{"formula": "Sc2TiZn", "sg": "P4/mmm", "xc": "r2SCAN", "wavelength at the reflectance minimum [nm]": 410, "reflectivity at the dip [%]": 42}
{"formula": "YbPtGa", "sg": "Pnma", "xc": "r2SCAN", "wavelength at the reflectance minimum [nm]": 400, "reflectivity at the dip [%]": 40}
{"formula": "ZrSeCl", "sg": "Pmmn", "xc": "r2SCAN+rVV10", "wavelength at the reflectance minimum [nm]": 510, "reflectivity at the dip [%]": 17}
{"formula": "LaRhPdSn₂", "sg": "P2₁/m", "xc": "r2SCAN", "wavelength at the reflectance minimum [nm]": 410, "reflectivity at the dip [%]": 34}
{"formula": "RuRh₆Pd", "sg": "P4/mmm", "xc": "r2SCAN", "wavelength at the reflectance minimum [nm]": 410, "reflectivity at the dip [%]": 75}
{"formula": "CaLa₂CoSn", "sg": "P4/mmm", "xc": "r2SCAN", "wavelength at the reflectance minimum [nm]": 560, "reflectivity at the dip [%]": 44}
{"formula": "C15 PrNi₂", "xc": "r2SCAN", "wavelength at the reflectance minimum [nm]": 670, "reflectivity at the dip [%]": 57}
{"formula": "Ti₃NiO", "sg": "Cmcm", "xc": "r2SCAN", "wavelength at the reflectance minimum [nm]": 470, "reflectivity at the dip [%]": 47}
{"formula": "CaLaY2As4", "sg": "P2/m", "xc": "r2SCAN+rVV10", "wavelength at the reflectance minimum [nm]": 390, "reflectivity at the dip [%]": 25}
{"formula": "Mg₉InAl₂", "sg": "P4/mmm", "xc": "r2SCAN", "wavelength at the reflectance minimum [nm]": 630, "reflectivity at the dip [%]": 82}
{"formula": "NdAl₂Ge₂", "sg": "P3̄m1", "xc": "r2SCAN", "wavelength at the reflectance minimum [nm]": 650, "reflectivity at the dip [%]": 41}
{"formula": "BaCa₂MgAu₄", "sg": "R3̄m", "xc": "r2SCAN", "wavelength at the reflectance minimum [nm]": 470, "reflectivity at the dip [%]": 43}
{"formula": "Sr₂Ru₂O₇", "sg": "Fd3̄m", "xc": "r2SCAN", "wavelength at the reflectance minimum [nm]": 400, "reflectivity at the dip [%]": 26}
{"formula": "LaPd₂", "sg": "Cmcm", "xc": "r2SCAN", "wavelength at the reflectance minimum [nm]": 560, "reflectivity at the dip [%]": 44}
{"formula": "La₃PdPt₂Sn₃", "sg": "P6̄2m", "xc": "r2SCAN", "wavelength at the reflectance minimum [nm]": 420, "reflectivity at the dip [%]": 43}
{"formula": "Ba3Pd2P3", "sg": "Cmcm", "xc": "r2SCAN+rVV10", "wavelength at the reflectance minimum [nm]": 500, "reflectivity at the dip [%]": 30}
{"formula": "MgCoGe", "sg": "P4/nmm", "xc": "r2SCAN", "wavelength at the reflectance minimum [nm]": 420, "reflectivity at the dip [%]": 36}
{"formula": "La₅GaTe₄", "sg": "I4/m", "xc": "r2SCAN+rVV10", "wavelength at the reflectance minimum [nm]": 480, "reflectivity at the dip [%]": 20}
{"formula": "Ba₂MgCu₃As₄", "sg": "P4̄m2", "xc": "r2SCAN", "wavelength at the reflectance minimum [nm]": 670, "reflectivity at the dip [%]": 29}
{"formula": "Sr2Zn3In4Al", "sg": "P-4m2", "xc": "r2SCAN", "wavelength at the reflectance minimum [nm]": 520, "reflectivity at the dip [%]": 55}
{"formula": "SrCoC", "sg": "P2₁/c", "xc": "r2SCAN", "wavelength at the reflectance minimum [nm]": 720, "reflectivity at the dip [%]": 41}
{"formula": "Pd₄CuInP", "sg": "P4/mmm", "xc": "r2SCAN", "wavelength at the reflectance minimum [nm]": 620, "reflectivity at the dip [%]": 55}
{"formula": "CuZnSe₂", "sg": "Cm", "xc": "r2SCAN", "wavelength at the reflectance minimum [nm]": 550, "reflectivity at the dip [%]": 5}
{"formula": "Sc6PSe2S3", "sg": "C2/m", "xc": "r2SCAN", "wavelength at the reflectance minimum [nm]": 480, "reflectivity at the dip [%]": 10}
{"formula": "Fr₃Cu₂Br₇", "sg": "I4/mmm", "xc": "r2SCAN+rVV10", "wavelength at the reflectance minimum [nm]": 560, "reflectivity at the dip [%]": 1}
{"formula": "Sr2CaCu4O8", "sg": "Cmmm", "xc": "r2SCAN", "wavelength at the reflectance minimum [nm]": 550, "reflectivity at the dip [%]": 26}
{"formula": "MgCu₂Si₂", "sg": "I4/mmm", "xc": "r2SCAN", "wavelength at the reflectance minimum [nm]": 660, "reflectivity at the dip [%]": 37}
{"formula": "Ba₂In₆Sn₃", "sg": "P6̄2m", "xc": "r2SCAN", "wavelength at the reflectance minimum [nm]": 630, "reflectivity at the dip [%]": 61}
{"formula": "Sc₆P₂TeSe₃", "sg": "C2/m", "xc": "r2SCAN", "wavelength at the reflectance minimum [nm]": 580, "reflectivity at the dip [%]": 20}
{"formula": "LaNiAl", "sg": "Pnma", "xc": "r2SCAN", "wavelength at the reflectance minimum [nm]": 560, "reflectivity at the dip [%]": 52}
{"formula": "ScMg2Au2", "sg": "Pmmn", "xc": "r2SCAN", "wavelength at the reflectance minimum [nm]": 470, "reflectivity at the dip [%]": 51}
{"formula": "Mg2Ir2Al", "sg": "P4/mbm", "xc": "r2SCAN", "wavelength at the reflectance minimum [nm]": 400, "reflectivity at the dip [%]": 41}